Calculated properties

La_Si defect near the polar-face SiO2/4H-SiC interface, 0.9 Å deep in 4H-SiC from interface 2, SiO2 on the (000-1) C face, 4-fold C-coordinated site
functional: r²SCAN
remark: one site in one model; includes a wider rearrangement of the stack; not converged with the cell's size; its depth differs with its charge
-1/-3 CTL referenced to the 4H-SiC VBM: 1.66 eV